With rev-vdW-DF2, we obtain for LaAlPAs (space group R3m) (remark: doubtful) an average electron effective mass of 0.14 mₑ. With DFT (r2SCAN), we obtain for CaCd2Zn2S5 (space group R3m) an average electron effective mass of 0.20 mₑ. Calculations on Ag2CdSiO4 (space group I-42m) with N12 yield an average electron effective mass of 0.29 mₑ. With mBJ, we obtain for BaSrZnTeO6 (space group F-43m) an average electron effective mass of 0.34 mₑ. With MGGAC, we obtain for In2Al3AsSb4 (space group R3m) an average electron effective mass of 0.19 mₑ. With DFT (r2SCAN), we obtain for SrSnHgO2I2 (space group Cm) (remark: doubtful) an average electron effective mass of 1.01 mₑ. Calculations on Pb5GeTe6 (space group C2/m) with SCAN+rVV10 (remark: doubtful) yield an average electron effective mass of 0.13 mₑ. With LAK, we obtain for Be2HF3 (space group C2) an average electron effective mass of 2.62 mₑ. Calculations on La3Au3BiSbPH3 (space group R3) with r2SCAN+D3(BJ)-ATM+SOC yield an average electron effective mass of 0.33 mₑ. Calculations on NaLiH6PtO6 (space group P3) with rVV10 (remark: doubtful) yield an average electron effective mass of 1.33 mₑ. With MS1, we obtain for PbCd2SeS2 (space group Cm) an average electron effective mass of 0.48 mₑ. Calculations on Zr2N2O (space group I4/mmm) with DFT (r2SCAN) (remark: doubtful) yield an average electron effective mass of 0.37 mₑ. With DFT (r2SCAN), we obtain for BaSrAg2Se3 (space group Cm) an average electron effective mass of 0.20 mₑ. With DFT-PBEsol, we obtain for Rb2SnMg2Te4 (space group C2/m) an average electron effective mass of 0.43 mₑ. Calculations on Na2AgAsTe4 (space group I-4) with BEEF-vdW (remark: doubtful) yield an average electron effective mass of 1.04 mₑ. With WC, we obtain for NaCd2GaO4 (space group I-42m) (remark: doubtful: it relaxed to a cell whose proportions differ from the given one's by over 8%) an average electron effective mass of 0.18 mₑ. Calculations on ordered Si0.75Ge0.25Cl2 (space group Pm) with rVV10 yield an average electron effective mass of 0.37 mₑ. With GLLB-SC, we obtain for Zn2Ge2P2SbAs (space group P1) an average electron effective mass of 0.06 mₑ. With LDA+U, we obtain for W2CrSe4Te2 (space group P3m1) (remark: not the ground state; doubtful) an average electron effective mass of 0.72 mₑ. Calculations on Pb6S2Te3Se (space group Amm2) with TASK yield an average electron effective mass of 0.34 mₑ. With hybrid DFT (HSE06), we obtain for Cd2Hg2S3Se (space group Amm2) an average electron effective mass of 0.10 mₑ. With DFT (r2SCAN), we obtain for RbLi2Bi (space group R-3m) an average electron effective mass of 0.15 mₑ. With DFT-PBEsol, we obtain for Rb2ZrI6 (space group Fm-3m) (remark: doubtful) an average electron effective mass of 0.91 mₑ. Calculations on Zr3Pd4Sb4 (space group I-42m) with MS1 yield an average electron effective mass of 0.62 mₑ.